With PBEsol, we obtain for TaVH3 in Cmme, no. 67 (compare: mixture) a PBEsol equilibrium volume of 7.81 Å³ per atom, an E_form at the PBEsol level of -0.213 eV atom⁻¹ and a maximum atomic moment m_max at the PBEsol level of 0.00 μ_B.